Computed values

crystal & system & functional & remark & energy change on desorption of the gaseous product [eV] \\
\hline
α-quartz SiO2(0001) with 9.7 geminal silanols per nm² & etch step (*O)2SiF(OH) + HF(g) + H2O(g) → (*O)SiF2(OH) + *OH + H2O(g) (HF breaking the Si-O back bond, with H2O as the proton's relay), 1.44 nm² cell & r²SCAN+rVV10 & not checked against measurements; a better way to the gas may need less & 0.64 \\